Simulation summary

cubic Sc2Ni (Fd-3m) (compare: structure) was studied in RPBE against the same structure, where its energy in RPBE above the lower structure in its try's report equals 11 meV per atom. Within RPBE against the same structure relaxed again, hexagonal BaPd (P63/mmc) (compare: structure) is found to have an energy in RPBE above the lower structure in its try's report of 40 meV per atom. orthorhombic TiRhAs (Pnma) (compare: structure) was studied in RPBE against the same structure relaxed again, where its energy in RPBE above the lower structure in its try's report equals 15 meV per atom.